{"compound": "MnSb2F12", "system": "two-dimensional crystal", "method": "r²SCAN", "largest atomic spin magnetic moment [Bohr magnetons]": 4.256}
{"compound": "Li2MnN2", "space_group": "P-3m1", "system": "+1.5% uniaxial strain along [1-100], other dimensions held", "method": "GGA-PBEsol", "largest atomic spin magnetic moment [Bohr magnetons]": 2.507, "total energy per atom referenced to zero strain [meV/atom]": 1.922, "uniaxial stress σ (positive in tension) [GPa]": 4.949}